A Ta_Ga center in CuAu-I ordered InGaAs2 (No. 115) (In and Ga in alternate (001) planes (the real alloy is mostly random), charge +2, atom: As with 1 Ta at 2.47 Å, 1 Ga at 2.56 Å and 2 In at 2.70 Å, 2.5 Å from the defect) was studied in r²SCAN, where its Bader charge of As (ground state) equals -0.84 e and its change in the Bader charge of As (from the perfect crystal) equals -0.15 e.

Within r²SCAN, the As_Ga–Ga_As center in gallium(III) arsenide (GaAs) (charge 0, atom: As with 4 Ga at 2.44 to 2.49 Å, 3.9 Å from the defect) is found to have a Bader charge of As (ground state) of -0.67 e and a change in the Bader charge of As (from the perfect crystal) of 0.00 e.